We ran HSE06 on a substitutional La impurity at the Sr site (12-fold site) in n = 2 Ruddlesden–Popper Sr3Ti2O7 (1 out of 12) and found that its calculated maximum gap around the Fermi energy is 3.448 eV and its calculated HOMO-LUMO gap is 0.000 eV. Experiment gives undoped Sr3Ti2O7 (layered perovskite, I4/mmm) a band gap of 3.2 eV.

When Li2O (111) (space group No. 225) (10.7 Å thick) is calculated with PBE+D3, the IP is 4.11 eV.

When ZrMoIr2Si2 (space group No. 31) is calculated with PBEsol, the volume is 14.8 A^3/atom.

We ran LDA on GaSb (100) (space group No. 119) (16.3 Å thick) (remark: doubtful) and found that its electronic DOS in a window of about ±0.2 eV centered on the Fermi energy is 0.426 states/eV per atom.